Simulation summary

Cu3AuAg2In4Sn2 [Fmm2] by DFT-LDA => formation enthalpy -0.02 eV/atom
Ga4Al2PAs5 [R3], Se_As center (site 2 of 3), 1 out of 20 by HSE06 hybrid DFT (remark: doubtful: it includes the strain energy of another functional's geometry) => substitutional energy 0.80 eV
Ti4RhPd [P4/mmm], neutral Rh_Ti center (next to 4 Pd, 1 Rh and 9 Ti), 54-atom simulation cell, with respect to the elemental phases by MACE-MPA-0 (machine-learned potential) => formation enthalpy -0.27 eV
Sn5Ge5Si2 [Pm], Al_Ge center (next to 2 Ge and 2 Sn), 1 out of 10 by HSE06 hybrid DFT (remark: doubtful: it includes the strain energy of another functional's geometry) => substitutional energy 0.26 eV